DFT results

With ωB97M-V/C-PCM//B3LYP-D4, we obtain for Ge-H scission by OH⁻ (aq., Ge(SiH3)F2-H cluster for SiGe) (3 extra explicit H2O, [etchant] = 1 M, associative pathway) (remark: this method missed its lab check; the change with temperature is unreliable; rough, as its top isn't a saddle; ωB97M-V's barriers for Ge and SiGe are far above those from measured etch rates) a log10 of the per-bond transition state theory rate in s⁻¹ at 80 °C in 1 M etchant of -5.1.
With one-shot HSE06 on r²SCAN+rVV10 orbitals and geometries, we obtain for a (11-20) slab in vacuum with 10 cation layers cleaved from bulk wurtzite AlN (space group P6_3mc) (with 4 adsorbed H2O per face in a 27 Å² surface unit cell) (remark: not checked against measurements; some molecules are loosely bound and turn easily; sensitive to the arrangement of H; the k-mesh can miss a band edge) an E_vac − E_CBM(bulk) averaged over both faces of 2.10 eV.
Calculations on a pair of neutral H and Os atoms in vacuum (most stable electronic state found, E = 0 for the dissociated atoms) with scalar-relativistic CCSD(T) (remark: not checked against measurements; less sure, as one determinant describes the pair poorly) yield a V(r = 0.07 Å) of 8260.7 eV, a V(r = 0.1 Å) of 4703.5 eV, a V(r = 0.125 Å) of 3218.9 eV, a V(r = 0.15 Å) of 2303.3 eV and a V(r = 0.3 Å) of 508.0 eV.
Calculations on the [010] step on the (100) surface of Cu (space group Fm-3m, No. 225) (obtained from the unreconstructed stepped (401) surface with single-layer steps and 7.1 Å terraces) with r²SCAN+rVV10 on rescaled PBEsol geometries (remark: such dipoles came out smaller than the few measured ones) yield a dipole moment per step-edge period μ_step (positive for a work function decrease) of 0.109 D.